Simulation summary

rutile TiO$_{2}$ supercell (16 formula units) containing 1 oxygen vacancy and 2 Al substituting for Ti, lowest-energy configuration found, (100) film under +1% biaxial strain, space group P1, ideal rutile axes by DFT-LDA (remark: not checked against measurements; the rutile cell can't hold a distortion that may lower it; the cell is polar, so this may be a frozen ferroelectric's response; undoped rutile TiO2 comes out much too soft; includes local shifts around the defects) → ionic polarisation using formal charges 8.6 μC cm⁻²
rutile-structured TiO$_{2}$, (110) film strained 25% of the way to the lattice of RhO2, space group Cmmm, the ideal rutile cell's axes a ≤ b by DFT-LDA (remark: not checked against measurements; undoped rutile TiO2 comes out much too soft) → ionic polarisation using formal charges 0.0 μC cm⁻²
perovskite SrTiO3 with 1 Ba for Sr in 4 formula units, (110) film clamped to the lattice of SrRuO3, space group Pm, pseudocubic axes a ≤ b by r²SCAN+rVV10 (remark: not checked against measurements; functionals give different space groups; for one orientation of the dopants; the cell is polar, so this may be a frozen ferroelectric's response; omits the quantum motion that keeps real SrTiO3 non-polar; includes local shifts around the defects) → ionic polarisation using formal charges 13.4 μC cm⁻²
Ca-doped BaTiO$_{3}$ perovskite (1 Ca replacing Ba per 8 f.u.), stress-free, space group Cm, pseudocubic axes a ≤ b ≤ c by GGA-PBEsol (remark: not checked against measurements; functionals give different space groups; the cell is polar, so this may be a frozen ferroelectric's response; includes local shifts around the defects) → ionic polarisation using formal charges 25.1 μC cm⁻²
8-formula-unit perovskite BaTiO$_{3}$ cell containing 1 Ga and 1 Nb in place of Ti atoms, most stable configuration found, fully relaxed, monoclinic Cm, pseudocubic a ≤ b ≤ c by DFT-LDA (remark: not checked against measurements; the cell is polar, so this may be a frozen ferroelectric's response; includes local shifts around the defects) → ionic polarisation using formal charges 11.6 μC cm⁻²
rutile TiO2 with 2 Gd for Ti and 1 O vacancy in 12 formula units, lowest arrangement found, stress-free, space group P1, the ideal rutile cell's axes a ≤ b by DFT-LDA (remark: not checked against measurements; the rutile cell is partly reconstructed; the rutile cell can't hold a distortion that may lower it; the cell is polar, so this may be a frozen ferroelectric's response; undoped rutile TiO2 comes out much too soft; includes local shifts around the defects) → ionic polarisation using formal charges 15.6 μC cm⁻²
rutile-structured TiO$_{2}$, (100) film strained 25% of the way to the lattice of RuO2, space group Pnnm, the ideal rutile cell's axes by r²SCAN+rVV10 (remark: not checked against measurements; functionals disagree on whether it's polar; its symmetry isn't settled; undoped rutile TiO2 comes out much too soft) → ionic polarisation using formal charges 0.0 μC cm⁻²
rutile TiO$_{2}$ supercell (8 formula units) containing 1 oxygen vacancy and 2 B substituting for Ti, lowest in energy of the arrangements tried, relaxed to σ$_{ij}$ = 0, P1 space group, indexed on the ideal rutile cell with a ≤ b by GGA-PBEsol (remark: not checked against measurements; the rutile cell is probably only metastable; the cell is polar, so this may be a frozen ferroelectric's response; undoped rutile TiO2 comes out much too soft; includes local shifts around the defects) → ionic polarisation using formal charges 45.2 μC cm⁻²